m-HfO₂, Ru atom occupying a Hf lattice site, net magnetization 2 μB (q = +2), 3 μB (q = +1) by HSE06 (remark: a lower electronic state was found; the host also self-traps holes; such energies were too low in their lab check) → vertical optical ionization energy, hole to the valence band, initial charge state +2 1.95 eV